First-principles data

Formula & Space group & Case & Functional & Remark & Result \\
\hline
SnGeSTe & Pm & (100)-plane biaxial strain: -1% & DFT (PBEsol) & - & longest distance from Sn to its first shell of neighbours 3.095 Å; strain normal to the (100) plane 0.815 % \\
Sn$_{4}$SiGe$_{3}$ & Cm & +1% strain applied along the [001] axis & DFT (r2SCAN) & - & longest distance from Sn to its first shell of neighbours 2.848 Å; mean transverse strain -0.201 % \\
Sb$_{2}$SnSe$_{5}$ & P1 & (001)-plane biaxial strain: -0.8% & r2SCAN+D3(BJ) & - & longest distance from Sn to its first shell of neighbours 2.564 Å; strain normal to the (001) plane 0.583 % \\
Ba2Sn3O8 & C2/m & +1.5% biaxial strain in the (001) plane & hybrid DFT (HSE06) & - & longest distance from Sn to its first shell of neighbours 2.221 Å; strain normal to the (001) plane -1.500 % \\
WSnO4 & Pnna & +1.5% biaxial strain in the (100) plane & hybrid DFT (HSE06) & - & longest distance from Sn to its first shell of neighbours 2.383 Å; strain normal to the (100) plane -0.760 % \\
SnGe$_{7}$Si$_{4}$ & P1 & (001)-plane biaxial strain: -1.6% & DFT (r2SCAN) & - & longest distance from Sn to its first shell of neighbours 2.586 Å; strain normal to the (001) plane 0.614 % \\
Sn$_{2}$GeSi & Pmm2 & -2.25% strain applied along the [010] axis & DFT (r2SCAN) & - & longest distance from Sn to its first shell of neighbours 2.771 Å; mean transverse strain 0.509 % \\
SnPbGe$_{2}$ & Pmc2$_{1}$ & (001)-plane biaxial strain: -1.6% & DFT (r2SCAN) & - & longest distance from Sn to its first shell of neighbours 2.663 Å; strain normal to the (001) plane 0.671 % \\
ZnCdSn$_{3}$O$_{8}$ & Cm & +1% strain applied along the [010] axis & DFT (r2SCAN) & - & longest distance from Sn to its first shell of neighbours 2.119 Å; mean transverse strain -0.275 % \\
AgCuCdSnSeS$_{3}$ & P1 & (010)-plane biaxial strain: +3% & DFT (r2SCAN) & - & longest distance from Sn to its first shell of neighbours 2.565 Å; strain normal to the (010) plane -3.802 % \\
CoAu$_{2}$CuSn$_{2}$ & Immm & +0.75% strain applied along the [100] axis & DFT (PBEsol) & not the ground state & longest distance from Sn to its first shell of neighbours 2.860 Å; mean transverse strain -0.260 % \\
SnGe4 & Imma & - & DFT (r2SCAN) & - & longest distance from Sn to its first shell of neighbours 2.615 Å \\